DFT results

We ran N12-SX on a (010) slab of CuBSe2 (space group Pna21) (11.0 Å thin film) and found that its electron affinity is 3.0 eV. When a (001) slab of monoclinic NaSbS2 (space group C2/c) (14.2 Å thin film) is calculated with PBEsol+D3, the electron affinity is 3.9 eV. We ran WC on a (010) slab of ScBiSe3 (space group P21/m) (3.9 Å thin film) and found that its electron affinity is 4.0 eV. We ran LDA on a (11-20) slab of ordered Hg0.5Zn0.5O (space group R-3m) (9.6 Å thin film) and found that its electron affinity is 4.9 eV. We ran LDA on a (010) slab of Ta2SnO6 (space group C2/m) (7.7 Å thin film) and found that its electron affinity is 3.4 eV. We ran r²SCAN on the (110) surface of MgCd4O5 (space group I4/mmm) (9.3 Å film) and found that its electron affinity is 4.2 eV. We ran HSEsol on a (11-20) slab of CdHgSeTe (space group R3m) (8.9 Å thin film) and found that its electron affinity is 4.3 eV. When the (010) surface of MgCdS2 (space group Pmmn) (7.9 Å film) is calculated with SCAN+rVV10, the electron affinity is 4.0 eV.